First-principles data

Compound	Symmetry	Case	Method	Average nearest-neighbor distance ⟨dNN⟩ [Å]	Vertical distance between the film's topmost and bottommost nuclei [Å]	Smallest interatomic separation [Å]
Mn2AlB2 MAB phase	Cmmm	(100) surface, 8.7 Å film	PBE	2.009	7.384	1.743